Q: What does DFT (r2SCAN) give for tetragonal Rh2IrAu [P4/mmm, #123]?
A: The electrons per atom (filled shells, Rh 4d) is 8.2, the band centre from the Fermi level (filled shells, Rh 4d) is -2.78 eV, the electrons per atom (filled shells, Ir 5d) is 7.7, the band centre from the Fermi level (filled shells, Ir 5d) is -3.91 eV, the electrons per atom (filled shells, Au 5d) is 9.7 and the band centre from the Fermi level (filled shells, Au 5d) is -4.52 eV.

Q: What does r²SCAN+U give for monoclinic SrMn(PO4)2 [C2/m, #12]?
A: The distance to the next valence band of its spin is 0.04 eV.